[DFT (LDA)] Pt3Ta (Pmmn), on the lattice of TaAu3: N(E) within ~0.4 eV of EF = 0.627 states/eV per atom
[DFT-r2SCAN] Mn4NbHf3 (Pmmm): N(E) within ~0.2 eV of EF = 1.018 states/eV per atom
[PET-OMat-S (machine-learned potential)] Co4SSe2Te (C222): formation energy = -0.1 eV/atom
[HSE06+D3] CF4 phase II, at 2 GPa: effective mass of electrons = 0.65 m_e
[DFT-r2SCAN] LaTaO4 (Pbca), -1.2% biaxial strain in the (001) plane: effective mass of electrons = 0.53 m_e
[GW (G0W0@r²SCAN)] Al2ScLaO6 (P-3m1): theoretical direct band gap = 6.002 eV, median optical excitation energy = 11.32 eV
[DFT-r2SCAN] hexagonal Co3N, -1.6% biaxial strain in the (10-10) plane (remark: doubtful): mean atomic volume = 9 Å^3/atom
[rVV10] C4H6N2Te2Ge (Pmmn), at 1 GPa: mean atomic volume = 15 Å^3/atom
[DFT-HSE06] AlAuSc (P-62c): N(E) within ~0.4 eV of EF = 0.340 states/eV per atom
[PET-OMat-S (machine-learned potential)] MoHfTi2C4 (C2/m), on the lattice of Ti2VMoC4: compression modulus = 382 GPa
[DFT-PBEsol] Ta6Te (C2/c) (remark: without LO-TO splitting): highest-frequency Γ mode without LO–TO splitting = 266 cm-1
[DFT-r2SCAN] Hg4Pb3Se2Te5 (R3m): theoretical band gap = 0.3 eV